First-principles data

Al$_3$Ga$_4$As$_7$ (P1), neutral As on the Ga site (As$_{\mathrm{Ga}}$) (site 2 of 2), 42-atom supercell, referenced to the pure elements by r²SCAN → formation energy E$_f$ 2.36 eV